DFT results

Formula	Symmetry	Functional	Calculated band gap [eV]
Rb2Ag2ThO4	C2/m, monoclinic	DD-r²SCANH	4.3